DFT results

Calculations on the (110) surface of Hf2Ga [I4/mcm] with r²SCAN yield a surface energy of 2.22 J/m².

Calculations on ThRh3B [No. 221] with r²SCAN yield a bulk modulus of 206 GPa.

With the study of doping limits (r²SCAN, against HSE06's band edges), we obtain for AgHg2InSe4 [No. 121] a p-type doping limit above the valence-band top of 0.35 eV and a n-type doping limit below the conduction-band bottom of -0.70 eV.

Calculations on Sr6Y2Al4O15 [No. 5] with r²SCAN yield a density of 4.50 g/cm³, an energy above competing phases of -9 meV/atom and a cohesive energy of 6.16 eV/atom.

With r²SCAN, we obtain for Sc4ZrN5 [No. 12] a shear modulus of 173 GPa and a Young's modulus of 413 GPa.

Calculations on palladium(II) selenate (PdSeO4) [No. 15] with r²SCAN yield a density of 4.49 g/cm³, an energy above competing phases of 77 meV/atom and a cohesive energy of 3.55 eV/atom.

With HSE06, we obtain for calcium metaniobate (CaNb2O6) [No. 200] a theoretical band gap of 3.26 eV.

With r²SCAN, we obtain for Ra3Bi2O8 [No. 166] a shear modulus of 24 GPa and a Young's modulus of 63 GPa.

With r²SCAN, we obtain for Ta2NbPd3 [Pmma] a volume of 16.1 Å³ per atom.

With r²SCAN, we obtain for interstitial H in MgZrO3 [R3c] a binding energy of one added H atom of -2.68 eV, a volume that one added H atom takes up of 2.0 Å³ and a change of the cell's net moment with one H atom added of 1 μB.

Experiment gives AgInTe2 (I-42d) a band gap of 0.95 eV (chalcopyrite, thermal gap at 0 K). With HSE06, we obtain for AgInTe2 [I-42d] a theoretical band gap of 0.96 eV.

With r²SCAN+rVV10, we obtain for a HgAlI4(001) slab [No. 2] an ionization energy of 6.49 eV.

With HSE06, we obtain for DyCuW2O8 [No. 2] (remark: 4f levels left out) a theoretical band gap of 2.34 eV.

With r²SCAN, we obtain for Nb4VNi4P4 [No. 87] a formation energy of -0.92 eV per atom.

With derived from a search for surface states (r²SCAN), we obtain for pyroxene CaZnGe2O6 (remark: may differ on a face or cut of like energy) a share of the crystal's semilocal gap that the face keeps of 95 %.

With r²SCAN, we obtain for a Pr5CoSb2(011) slab [No. 62] (remark: on (011), with the saddle 0.78 eV below the gas) a barrier to splitting gaseous H2O in r2SCAN of 0.00 eV.

Calculations on magnesium metastannate (MgSnO3) [No. 161] with r²SCAN yield a hole self-trapping energy of 0.67 eV, a depth of the self-trapped hole's level of 1.83 eV and a depth of the level of a hole self-trapped on O of 1.83 eV.

With r²SCAN for the defects, against the other code's G0W0 band edges, we obtain for orthorhombic calcium zirconium trioxide a p-type doping limit above G0W0's valence-band top of 2.18 eV and a n-type doping limit below G0W0's conduction-band bottom of 0.43 eV.

Calculations on RbYBr4 [No. 15] with r²SCAN+rVV10 yield a density of 3.08 g/cm³, an energy above competing phases of 60 meV/atom and a cohesive energy of 3.91 eV/atom.

Experimentally, GaS (P63/mmc) has an electronic permittivity of 5.3 (hexagonal, along c). Calculations on 2H-gallium monosulfide (gap: HSE06, wavelength: 589, thickness: 500) with r²SCAN+rVV10 with independent particles and HSE06's gap yield a spread of the onset of absorption between polarisations of 0.87 eV, an absorption coefficient at 589 nm of 0.00 per μm, a limiting solar efficiency of a film 500 nm thick of 4.9 % and an electronic permittivity by independent particles of 6.21.

Calculations on K2HgSnSe4 [No. 121] with r²SCAN+rVV10 yield a formation energy of -0.88 eV per atom.

Calculations on the (100) surface of Hf2ZrGe2 [P4/mbm] with r²SCAN yield a work function of 3.67 eV.

With r²SCAN, we obtain for Sc2Ni3Si4 [No. 64] a formation energy of -0.77 eV per atom.

Calculations on the (110) surface of Heusler Ni2MnGe [Fm-3m] with r²SCAN yield an adsorption energy of whole NH3 in r2SCAN of -0.87 eV.

With r²SCAN, we obtain for Pr24Mg7Pd [P4/mmm] (no spin) a density of 5.93 g/cm³ and a states at Fermi level of 1.155 per eV per atom.

With r²SCAN, we obtain for a Hf2Al(211) slab [No. 140] a surface energy of 1.94 J/m².

Calculations on a Hf2Co3Ni4(001) slab [No. 12] with r²SCAN yield an adsorption energy of whole H2O in r2SCAN of -0.74 eV.

With r²SCAN, we obtain for Fe2Pt3Al [P4/mmm] (remark: the magnetic order is undecided) a largest atomic moment of 3.30 μB, a magnetisation of 0.00 T, a size of the spin polarisation at Fermi level of 0.00 % and a lead of parallel spins over the best other order of -1 meV per magnetic atom.

Calculations on Sc3Ge [No. 86] with r²SCAN+rVV10 yield a density of 3.96 g/cm³, an energy above competing phases of 43 meV/atom, a cohesive energy of 4.76 eV/atom and a states at Fermi level of 0.92 per eV per atom.

Calculations on Cu2AgSn [No. 194] with r²SCAN yield a magnetic moment of 0.00 μB per atom.

Calculations on Fe4Si [No. 87] with r²SCAN yield a largest atomic moment of 2.63 μB, a magnetisation of 2.02 T, a size of the spin polarisation at Fermi level of 25 % and a lead of parallel spins over the best other order of 151 meV per magnetic atom.

With r²SCAN+rVV10, we obtain for Rb3TlAu6Se5 [No. 157] a volume of 30.2 Å³ per atom.